DFT results

* NbTiN2 [Pmc21, orthorhombic], lattice parameters set to NbMoN2 values: GGA-PBEsol electron-phonon coupling constant λ 0.448, electrons' mean free path at 300 K 3.620 nm
* TiVNb2N2 [Imm2, orthorhombic], lattice parameters set to TiVMo2N2 values: GGA-PBEsol electron-phonon coupling constant λ 0.692, electrons' mean free path at 300 K 2.474 nm
* TaWRu4Ir2 [C2/m]: r²SCAN electron-phonon coupling constant λ 0.450, electrons' mean free path at 300 K 7.149 nm
* BaSrZnGe [Amm2, orthorhombic]: r²SCAN (remark: doubtful) electron-phonon coupling constant λ 0.594, electrons' mean free path at 300 K 2.376 nm
* MgTi3N [Pm-3m, cubic]: r²SCAN electron-phonon coupling constant λ 0.343, electrons' mean free path at 300 K 4.121 nm
* TaW2 [Fd-3m]: r²SCAN electron-phonon coupling constant λ 0.909, electrons' mean free path at 300 K 2.915 nm
* TaNb2 [Cmmm, orthorhombic]: r²SCAN electron-phonon coupling constant λ 1.312, electrons' mean free path at 300 K 2.404 nm
* CaY3 [Pmm2, orthorhombic]: r²SCAN (remark: doubtful) electron-phonon coupling constant λ 0.799, electrons' mean free path at 300 K 1.320 nm